Computed values

Calculations on an O atom (bonded to 1 In and 3 Zn; 3.81 Å from the defect) at an O vacancy (charge +2; the missing O was bonded to 2 In and 2 Zn; nearest metals In at 2.4 Å, In at 2.4 Å, Zn at 2.5 Å, Zn at 2.5 Å and Zn at 2.8 Å) in a-In-Zn-O (cation ratio In:Zn = 1:2) with LAK on r2SCAN geometries (remark: such values missed their lab check; a learned potential made the glass; includes a lasting rearrangement of the glass) yield a quadrupole coupling C_Q of ¹⁷O of -1.98 MHz.